Simulation summary

Hg1 P6 Sn3 Zn2 in P-4m2, #115, +1% biaxial strain in the (110) plane
functional: DFT (PBE)
calculated band gap: 0.00 eV

Hf1 O8 Zr3 in Pmm2, #25, -2% biaxial strain in the (001) plane
functional: DFT (PBEsol)
longest distance from O to its first shell of neighbours: 2.619 Å
strain normal to the (001) plane: 0.961 %

In1 N2 Sc1 in C2/m, #12
functional: PET-MAD-S 1.6 (machine-learned potential)
shear modulus (Hill average): 118.5 GPa
Young's modulus (Hill average): 295.2 GPa

Cs1 O6 Os2 in Fd-3m, #227, at 3 GPa
functional: DFT (r2SCAN)
volume: 14.2 Å³/atom

Ir1 Mo1 O9 W1 in P4mm, #99
functional: DFT (PBEsol)
density of states within about 0.4 eV of the Fermi level: 0.320 states/eV per atom

Al2 Gd1 O6 Yb1 in P-3m1, #164, at 2.5 GPa
functional: r2SCAN+rVV10
remark: 4f moments left out
net magnetic moment: 0.70 μB/atom

Co4 Fe7 Pd3 in P4/mmm, #123
functional: DFT (r2SCAN)
density of states within about 0.4 eV of the Fermi level: 0.551 states/eV per atom
spin polarisation near the Fermi level: -55.64 %
largest spin moment on one atom: 3.331 μB

B1 lanthanum monotelluride, -1.5% biaxial strain in the (110) plane
functional: r2SCAN+rVV10
density of states within about 0.2 eV of the Fermi level: 0.657 states/eV per atom
mean Fermi velocity: 6.737 10⁵ m/s

Hf2 O8 Sn1 Zr1 in P1, #1, +2.4% uniaxial strain along [001], other dimensions held
functional: HSE06@PBE
calculated band gap: 5.22 eV

Pb1 Se2 Sn1 in R-3m, #166, -3.6% biaxial strain in the (10-10) plane, other dimensions held
functional: HSEsol
calculated band gap: 0.00 eV

Cd1 Cu1 O4 Pb2 in P4mm, #99, at 1 GPa
functional: LAK
remark: doubtful
density of states within about 0.2 eV of the Fermi level: 0.172 states/eV per atom

Eu1 Ge2 Pd2 in P4/nmm, #129, at 4 GPa
functional: CHGNet 0.3.0 (machine-learned potential)
volume: 18.9 Å³/atom